compound & symmetry & case & theory & remark & substitution energy [eV] \\
\hline
In$_4$TeS$_3$ & Pm & Sb replacing Te (Sb$_{\mathrm{Te}}$), 1 out of 4 & PBEsol & - & 1.24 \\
La-Y-Pd-Cu compound LaYPdCu & F$\bar{4}$3m & Ni replacing Cu (Ni$_{\mathrm{Cu}}$), 1 out of 8 & HSE06 & - & -0.14 \\
scandium indium selenide ScInSe$_2$ & R3m & P replacing Se (P$_{\mathrm{Se}}$) (site 2 of 2), 1 out of 14 & HSE06 & doubtful: it includes the strain energy of another functional's geometry & 1.82 \\
Mg2PN3 & Cmc21 & Co substituting for P, 1 in 6 & PET-OMat-S (machine-learned potential) & - & 5.07 \\